crystal; symmetry; theory; maximum thin-film energy harvesting figure of merit [GPa]
ordered AgBSe0.5S1.5; C2; r²SCAN; 2.0
C6H5O3PSn; Cc; r²SCAN+rVV10 and r²SCAN; 0.42
Sm4O4Se3; Amm2; r²SCAN; 20.5